Calculated properties

* amorphous In-Ga-Zn oxide (In:Ga:Zn = 1:2:1), O atom (neighbours Ga at 1.92 Å (which has 4 O), Zn at 1.99 Å (4 O), Ga at 2.06 Å (3 O), In at 2.39 Å (6 O); 3.6 Å from the defect) at an O vacancy (charge 0; the missing O was bonded to 3 Ga; nearest metals Ga at 1.6 Å, Ga at 1.8 Å, Ga at 2.4 Å, Zn at 2.7 Å and Ga at 3.5 Å), 1 eV broadening, energy scale calibrated to ZnO's measured peak: r2SCAN with a full core hole (remark: such values missed their lab check; a learned potential made the glass) O K-edge absorption onset at a cross section of 0.25 Mb 532.70 eV, E_centroid (O K-edge XAS, 528–548 eV) 538.01 eV, photon energy of the 1st of 2 absorption maxima at the oxygen K edge 534.3 eV, energy of the 2nd of 2 maxima in the oxygen K-edge X-ray absorption spectrum 537.4 eV
* Ga₂H₂Sr (space group P3̄m1), r2SCAN-relaxed structure: LAK (remark: its Fermi surface is small, so slight doping could change this greatly) mean Fermi velocity vF 5.30 ×10⁵ m/s
* the gas-phase reaction Zr(SiH3)Cl3 → ZrCl3 + SiH3: r2SCAN-D4//PBE0-D3(BJ) (remark: not checked against measurements) BDE at 298 K 217.5 kJ mol⁻¹
* SrPb (space group Cmcm), r2SCAN structure, axes c < a < b: r2SCAN + Boltzmann transport with a constant mean free path (remark: not checked against measurements) transverse orbital magnetoresistance ratio averaged over three axes for field times mean free path of 100 T nm 1.1 %, transverse orbital magnetoresistance ratio averaged over three axes for field times mean free path of 1000 T nm 38 %, longitudinal orbital MR (three-axis average, field × mean free path = 100 T nm) 0.60 %, longitudinal orbital MR (three-axis average, field × mean free path = 1000 T nm) 8.8 %
* H_i in a-In-Ga-Zn-O (In:Ga:Zn = 1:1:2), sample mean: HISS + transition-state theory with r2SCAN prefactors (remark: a learned potential made the glass; the activation energy is too high, to judge by measurements) log₁₀(D / cm² s⁻¹) in charge state +1 at 100 °C -18.5, log₁₀(D / cm² s⁻¹) in charge state +1 at 200 °C -14.9, log₁₀(D / cm² s⁻¹) in charge state +1 at 300 °C -12.6, log₁₀(D / cm² s⁻¹) in charge state +1 at 400 °C -11.0
* elementary step SiF₃N(CH₃)₂* → SiF₂N(CH₃)₂* + F* on the Si-terminated (011) surface of PtSi (axes b < a < c): RPBE//rev-vdW-DF2 (remark: the reactant is unbound in this method, so this means little) forward activation barrier from the adsorbed reactant 0.59 eV
* AlSc₂Si₂ (space group P4/mbm), r2SCAN-relaxed structure: LAK mean Fermi velocity vF 5.21 ×10⁵ m/s
* single gas-phase pair of neutral Si and Ag atoms, lowest-lying state found, measured from the free-atom dissociation limit: scalar-relativistic LDA (remark: not checked against measurements) interaction energy at a separation of 0.2 Å 11666.4 eV, interaction energy at a separation of 0.25 Å 7159.8 eV, interaction energy at a separation of 0.3 Å 4731.6 eV, interaction energy at a separation of 0.35 Å 3295.3 eV, interaction energy at a separation of 0.4 Å 2327.6 eV, interaction energy at a separation of 0.45 Å 1665.3 eV
* gas-phase dissociative electron attachment e⁻ + C5Me5H → C5Me5 + H⁻, parent molecule: pentamethylcyclopentadiene: PBE0-D3(BJ)//ωB97X-D3(BJ) (remark: not checked against measurements) Eth (thermochemical, 0 K) 2.54 eV
* polar orthorhombic (Pca21) HfO2 with Ba on 3.12% of the cation sites and compensating vacancies on 1.56% of the O sites, (111) film at -1% biaxial strain, one quasi-random Hf31BaO63 cell, uniform polarization reversal with the polar and spacer layers swapping roles: HSE06 on r2SCAN+rVV10 geometries (remark: not checked against measurements; the saddle didn't fully converge; the band's highest image may be no saddle) ferroelectric switching barrier 66.8 meV per formula unit
* Hf₀.₅Zr₀.₅O₂:Si (Pca2₁, Si on 6.25% of cation sites), (111) film, biaxial strain ε = 0%, one Hf₁₅Zr₁₅Si₂O₆₄ quasirandom cell, lowest-lying unconstrained +P to −P path found, 32 f.u.: r2SCAN+rVV10 cell volume per cation at the saddle point 33.41 Å³, calculated band-gap energy (at the transition state) 4.58 eV
* β-Ga₂O₃ (space group C2/m), vacancy on O's site, threefold-coordinated O site with two octahedral Ga neighbors, charge state +2, free-carrier scattering neglected, defect concentration 1×10²⁰ cm⁻³, directionally averaged: r2SCAN + T-matrix and Boltzmann transport (remark: this method missed its lab check on dopants that give free carriers; the defect's scattering is probably a little low; a lower structure may have been missed; this charge state may not be the stable one) κL at 200 K 18.2 W/m-K, κL at 400 K 10.0 W/m-K, κL at 600 K 7.06 W/m-K
* B-O₅Ta₂, point defect Naᵢ: HSE06 hybrid DFT (remark: a lower state may be missing; a less sure level; may be too deep; the host's gap is unsure; this method missed its lab check) (+1/0) defect level above the top of the valence band 4.66 eV, (+1/0) defect level below the bottom of the conduction band 0.10 eV
* pristine TiN(100), ordered monolayer of the amine C18H39N (R-NH2 → RNH2*, R = octadecyl), 4.48 molecules/nm², 2 per cell: rev-vdW-DF2 (remark: this kind of calculation missed its lab check; such changes were mostly too negative) work function change upon coating -1.65 eV
* scission of SiF₂I* into SiF₂* and I* on the (100) face of the δ phase of Ni₂Si terminated by Ni (axes b < a < c): r2SCAN+rVV10//rev-vdW-DF2 (remark: the same calculation in rev-vdW-DF2 missed its lab check; a bond is so stretched that an adsorbate may be little more than its pieces) forward activation barrier from the adsorbed reactant 0.26 eV
* one adsorbed Mo atom on the bare (100) surface of TiC: transition-state theory on rev-vdW-DF2 with r2SCAN+rVV10's prefactor (remark: the same calculation in r2SCAN+rVV10 missed its lab check on barriers) single-path hopping rate in the most favorable direction at 25 °C 0.00015 s⁻¹, single-path hopping rate in the most favorable direction at 100 °C 0.36 s⁻¹, single-path hopping rate in the most favorable direction at 250 °C 2600 s⁻¹, single-path hopping rate in the most favorable direction at 400 °C 350000 s⁻¹